First-principles data

monoclinic MoO<sub>6</sub>W (P2<sub>1</sub>/m), P21/m order with 33% unlike pairs / PET-MAD-S 1.6 (machine-learned potential) (remark: doubtful: it includes the strain energy of another functional's geometry) / configurational energy relative to the ordered P21/m structure containing 0% unlike pairs 0.321 meV atom⁻¹